DFT results

1. wolframite-type ScTaO4 [P2/c], Ta on Sc's site, in the growth that favours it most: r2SCAN with HSE06 band edges formation energy with Fermi level at valence band top (charge +2) -8.18 eV, formation energy with Fermi level at valence band top (charge +1) -3.62 eV, formation energy with Fermi level at valence band top (charge 0) 1.30 eV, formation energy with Fermi level at valence band top (charge -1) 6.61 eV, formation energy with Fermi level at valence band top (charge -2) 12.07 eV